Computed values

[B3LYP] B1 potassium fluoride: T_Debye = 332 K; vs expt.: Debye temperature 335 K
[DFT-r2SCAN] OS6Sn2Sr2Zn in P-42_1m, No. 113: a-axis length = 9.702 Å, unit-cell edge length c = 6.367 Å; vs expt.: a = 9.664, c = 6.33 Å (tetragonal)